Simulation summary

Within PBEsol, CoNiCuAl2 [P3m1, no. 156] (+1.5% shear strain between [0001] and [1-100]) is found to have an average DOS within approximately ±0.2 eV of the Fermi level of 0.571 states/eV per atom, a strain energy Es of 0.451 meV atom⁻¹ and a shear stress σs of 0.746 GPa.
Within PBEsol+SOC, Au5Cu [P4/mmm, no. 123] is found to have an average DOS within approximately ±0.2 eV of the Fermi level of 0.332 states/eV per atom.
Within BEEF-vdW, GaAu2Sb [R-3m, no. 166] is found to have an average DOS within approximately ±0.2 eV of the Fermi level of 0.455 states/eV per atom and a ⟨vF⟩ of 10.34 10⁵ m/s.
Within LDA, MnRh2Al3 [P4/mmm, no. 123] (+0.75% biaxial strain in the (001) plane) is found to have an average DOS within approximately ±0.2 eV of the Fermi level of 0.473 states/eV per atom, a spin polarisation in the vicinity of the Fermi level of -65.52 %, a highest spin magnetic moment among all atomic sites of 1.448 μB, a strain energy Es of 1.438 meV atom⁻¹ and a mean in-plane stress σ∥ (positive = tensile) of 2.659 GPa.
Within HISS, Pd2AgAu [P2/m, no. 10] is found to have an average DOS within approximately ±0.2 eV of the Fermi level of 0.273 states/eV per atom and a ⟨vF⟩ of 8.010 10⁵ m/s.
Within LDA, hexagonal Sb2Te (+1.6% uniaxial strain along [1-100]) is found to have an average DOS within approximately ±0.2 eV of the Fermi level of 0.091 states/eV per atom, a strain energy Es of 1.257 meV atom⁻¹ and a uniaxial stress σ (positive in tension) of 0.822 GPa.
TiMoGe2Si2 [C2, no. 5] was studied in PBEsol, where its average DOS within approximately ±0.2 eV of the Fermi level equals 0.445 states/eV per atom, its arithmetic mean of the Voigt and Reuss shear moduli equals 110.1 GPa, its isotropic Young's modulus in the Voigt–Reuss–Hill (VRH) scheme equals 269.4 GPa, its polarization-averaged intraband plasma energy equals 3.175 eV, its product of resistivity and electron mean free path, averaged over directions equals 18.65 10⁻¹⁶ Ω m² and its ν (Hill average) equals 0.223.
Within PBEsol, SrCuPtGa2 [I-4m2] is found to have an average DOS within approximately ±0.2 eV of the Fermi level of 0.513 states/eV per atom, an arithmetic mean of the Voigt and Reuss shear moduli of 14.94 GPa, an isotropic Young's modulus in the Voigt–Reuss–Hill (VRH) scheme of 42.05 GPa, an elastic stiffness coefficient c11 of 117.1 GPa, an elastic stiffness coefficient c12 of 30.94 GPa and an elastic stiffness coefficient c13 of 72.87 GPa.
ZnNi2AuN [P4/mmm] was studied in r2SCAN, where its average DOS within approximately ±0.2 eV of the Fermi level equals 0.527 states/eV per atom, its polarization-averaged intraband plasma energy equals 3.453 eV, its intraband plasma frequency ωp (E ∥ ab) equals 3.349 eV, its ωp ∥ c equals 3.650 eV, its product of resistivity and electron mean free path, averaged over directions equals 13.51 10⁻¹⁶ Ω m² and its basal-plane ρλ equals 15.50 10⁻¹⁶ Ω m².
MgNb2Ni3 [P4/mmm] (+1.6% biaxial strain in the (001) plane, other dimensions held) was studied in LDA, where its average DOS within approximately ±0.2 eV of the Fermi level equals 0.774 states/eV per atom.
CrAu3 [Pm-3m, no. 221] was studied in WC, where its average DOS within approximately ±0.2 eV of the Fermi level equals 0.382 states/eV per atom, its ⟨vF⟩ equals 5.838 10⁵ m/s, its spin polarisation in the vicinity of the Fermi level equals -6.06 % and its highest spin magnetic moment among all atomic sites equals 3.857 μB.
Ga2PBi [P3m1, no. 156] was studied in r2SCAN, where its average DOS within approximately ±0.2 eV of the Fermi level equals 0.113 states/eV per atom.
Ag2ZnPbTe4 [I-42m, no. 121] (at 3 GPa) was studied in TM, where its average DOS within approximately ±0.2 eV of the Fermi level equals 0.285 states/eV per atom.
MoNiCu [I4mm, no. 107] was studied in PBEsol+SOC, where its average DOS within approximately ±0.2 eV of the Fermi level equals 0.681 states/eV per atom.
Within r²SCAN+SOC, BaPt5 [P6/mmm, no. 191] (remark: doubtful) is found to have an average DOS within approximately ±0.2 eV of the Fermi level of 0.690 states/eV per atom.
Within LDA (VWN), PdIn2SnBi [P3m1, no. 156] (on the lattice of CuIn2SnBi) is found to have an average DOS within approximately ±0.2 eV of the Fermi level of 0.454 states/eV per atom.